Simulation summary

TASK on r2SCAN geometries run on Zn2SnO4 (P4122) with Sb on 12.5% of the Sn sites (1.5×10²¹ cm⁻³), periodic array of neutral dopants, at the undoped r2SCAN lattice, no spin-orbit coupling (remark: the same calculation in HSE06 missed its lab check; the Fermi level is uncertain) finished: Fermi energy measured from the top of the valence band = 3.979 eV, blue shift of the absorption edge = 1.085 eV
r²SCAN run on Zn2SnO4 (P4122) with In on 12.5% of the Zn sites (3.1×10²¹ cm⁻³), periodic array of neutral dopants, site beside 4 O, at the undoped r2SCAN lattice, site symmetry 2, no spin-orbit coupling (remark: the same calculation in HSE06 missed its lab check; another form is close in energy, and other methods may prefer it; the Fermi level is uncertain) finished: Fermi energy measured from the top of the valence band = 3.618 eV, blue shift of the absorption edge = 1.612 eV
HSE06 on r2SCAN geometries run on Zn2SnO4 (P4122) with Ce on 12.5% of the Zn sites (3.1×10²¹ cm⁻³), periodic array of neutral dopants, site beside 4 O, at the undoped r2SCAN lattice, no spin-orbit coupling (remark: this method missed its lab check) finished: Fermi energy measured from the top of the valence band = 5.080 eV, blue shift of the absorption edge = 1.853 eV, electron Drude effective mass = 0.537 mₑ, bare plasma energy = 2.81 eV
TASK on r2SCAN geometries run on ZnO (P63mc) with Ge on 2.78% of the Zn sites (1.2×10²¹ cm⁻³), periodic array of neutral dopants, at the undoped r2SCAN lattice, site symmetry 3m, no spin-orbit coupling (remark: the same calculation in HSE06 missed its lab check; another form is close in energy, and other methods may prefer it; the Fermi level is uncertain) finished: Fermi energy measured from the top of the valence band = 3.427 eV, blue shift of the absorption edge = 1.579 eV
TASK on r2SCAN geometries run on Te-doped GaP (F-43m, 7.7×10²⁰ cm⁻³, 3.12% of P sites substituted), periodic array of neutral dopants, at the undoped r2SCAN lattice, no spin-orbit coupling (remark: the same calculation in HSE06 missed its lab check; the sampled k-points may miss some valleys) finished: Fermi energy measured from the top of the valence band = 2.541 eV, electron Drude effective mass = 0.398 mₑ, bare plasma energy = 1.63 eV
HSE06 on r2SCAN geometries run on 3C-SiC (F-43m) with S on 3.12% of the C sites (1.5×10²¹ cm⁻³), periodic array of neutral dopants, at the undoped r2SCAN lattice, no spin-orbit coupling (remark: this method missed its lab check; the Fermi level is uncertain) finished: Fermi energy measured from the top of the valence band = 2.918 eV
TASK on r2SCAN geometries run on ZnO (space group P63mc) doped with 2.6×10²¹ cm⁻³ Hf (6.25% of the Zn sublattice), periodic array of neutral dopants, at the undoped r2SCAN lattice, site symmetry 3m, no spin-orbit coupling (remark: the same calculation in HSE06 missed its lab check; another form is close in energy, and other methods may prefer it; the Fermi level is uncertain) finished: Fermi energy measured from the top of the valence band = 3.891 eV, blue shift of the absorption edge = 2.182 eV
HSE06 on r2SCAN geometries run on tin-doped cubic BN (space group F-43m), 3.12% B-site substitution, 2.7×10²¹ cm⁻³, periodic array of neutral dopants, at the undoped r2SCAN lattice, no spin-orbit coupling (remark: this method missed its lab check) finished: Fermi energy measured from the top of the valence band = 6.243 eV, electron Drude effective mass = 0.450 mₑ, bare plasma energy = 2.85 eV
r²SCAN run on tin-doped cubic BN (space group F-43m), 6.25% B-site substitution, 5.3×10²¹ cm⁻³, periodic array of neutral dopants, at the undoped r2SCAN lattice, no spin-orbit coupling (remark: the same calculation in HSE06 missed its lab check; the Fermi level is uncertain) finished: Fermi energy measured from the top of the valence band = 5.620 eV
LAK on r2SCAN geometries run on Zn2SnO4 (P4122) doped with 1.5×10^21 cm^-3 W on Zn sites (6.25% substitution), periodic array of neutral dopants, site beside 6 O, at the undoped r2SCAN lattice, site symmetry 2, no spin-orbit coupling (remark: the same calculation in HSE06 missed its lab check) finished: Fermi energy measured from the top of the valence band = 3.668 eV, blue shift of the absorption edge = 1.389 eV, electron Drude effective mass = 0.482 mₑ, bare plasma energy = 2.10 eV
r²SCAN run on BAs (F-43m) with C on 6.25% of the B sites (2.3×10²¹ cm⁻³), periodic array of neutral dopants, at the undoped r2SCAN lattice, no spin-orbit coupling (remark: the same calculation in HSE06 missed its lab check; the band is ill-defined at some k-points; the Fermi level is uncertain) finished: Fermi energy measured from the top of the valence band = 1.691 eV
TASK on r2SCAN geometries run on cubic ZnS (F-43m) doped with Cl on 1.56% of the S sites (4.0×10²⁰ cm⁻³), periodic array of neutral dopants, at the undoped r2SCAN lattice, no spin-orbit coupling (remark: the same calculation in HSE06 missed its lab check) finished: Fermi energy measured from the top of the valence band = 4.392 eV, blue shift of the absorption edge = 0.635 eV, electron Drude effective mass = 0.408 mₑ, bare plasma energy = 1.16 eV
LAK on r2SCAN geometries run on BAs (F-43m) with Si on 3.12% of the B sites (1.1×10²¹ cm⁻³), periodic array of neutral dopants, at the undoped r2SCAN lattice, no spin-orbit coupling (remark: the same calculation in HSE06 missed its lab check) finished: Fermi energy measured from the top of the valence band = 1.925 eV, electron Drude effective mass = 0.385 mₑ, bare plasma energy = 2.02 eV
r²SCAN run on germanium-doped cubic BN (space group F-43m), 1.56% B-site substitution, 1.3×10²¹ cm⁻³, periodic array of neutral dopants, at the undoped r2SCAN lattice, no spin-orbit coupling (remark: the same calculation in HSE06 missed its lab check) finished: Fermi energy measured from the top of the valence band = 5.369 eV, electron Drude effective mass = 0.422 mₑ, bare plasma energy = 2.08 eV
LAK on r2SCAN geometries run on cubic ZnS (F-43m) doped with Al on 3.12% of the Zn sites (8.0×10²⁰ cm⁻³), periodic array of neutral dopants, at the undoped r2SCAN lattice, no spin-orbit coupling (remark: the same calculation in HSE06 missed its lab check; the Fermi level is uncertain; the sampled k-points may miss some valleys) finished: Fermi energy measured from the top of the valence band = 4.122 eV, blue shift of the absorption edge = 1.048 eV
r²SCAN run on orthorhombic MgZnO2 (Pmc2₁) doped with Hf at 3.12% of the Mg sites, i.e. 6.6×10²⁰ Hf per cm³, ordered alloy, periodic array of neutral dopants, at the undoped r2SCAN lattice, no spin-orbit coupling (remark: the same calculation in HSE06 missed its lab check; the Fermi level is uncertain) finished: Fermi energy measured from the top of the valence band = 3.674 eV, blue shift of the absorption edge = 1.028 eV
LAK on r2SCAN geometries run on S-doped BAs (F-43m, 5.7×10²⁰ cm⁻³, 1.56% of As sites substituted), periodic array of neutral dopants, at the undoped r2SCAN lattice, no spin-orbit coupling (remark: the same calculation in HSE06 missed its lab check) finished: Fermi energy measured from the top of the valence band = 1.850 eV, electron Drude effective mass = 0.360 mₑ, bare plasma energy = 1.48 eV
TASK on r2SCAN geometries run on R3m InGaZnO4 with W substituted for 4% of the In atoms (4.9×10²⁰ cm⁻³), crystal with Ga and Zn in separate layers, periodic array of neutral dopants, at the undoped r2SCAN lattice, site symmetry 3m, no spin-orbit coupling (remark: the same calculation in HSE06 missed its lab check; dopant states pin the Fermi level, so the carrier count is an estimate) finished: Fermi energy measured from the top of the valence band = 3.050 eV, blue shift of the absorption edge = 0.383 eV, electron Drude effective mass = 0.328 mₑ, bare plasma energy = 0.800 eV
LAK on r2SCAN geometries run on AlSb (F-43m) with Te on 3.12% of the Sb sites (5.4×10²⁰ cm⁻³), periodic array of neutral dopants, at the undoped r2SCAN+rVV10 lattice, no spin-orbit coupling (remark: the same calculation in HSE06 missed its lab check; the sampled k-points may miss some valleys) finished: Fermi energy measured from the top of the valence band = 1.822 eV, electron Drude effective mass = 0.428 mₑ, bare plasma energy = 1.31 eV
TASK on r2SCAN geometries run on cubic In2O3 (space group Ia-3) in which P replaces 3.12% of the In atoms (9.5×10²⁰ cm⁻³), periodic array of neutral dopants, site beside 6 O, at the undoped r2SCAN lattice, site symmetry 2, no spin-orbit coupling (remark: the same calculation in HSE06 missed its lab check) finished: Fermi energy measured from the top of the valence band = 4.098 eV, blue shift of the absorption edge = 1.456 eV, electron Drude effective mass = 0.469 mₑ, bare plasma energy = 2.37 eV
TASK on r2SCAN geometries run on F-43m BP with [Ge_B] = 2.7×10²¹ cm⁻³ (6.25% of B sites), periodic array of neutral dopants, at the undoped r2SCAN lattice, no spin-orbit coupling (remark: the same calculation in HSE06 missed its lab check; the Fermi level is uncertain) finished: Fermi energy measured from the top of the valence band = 1.790 eV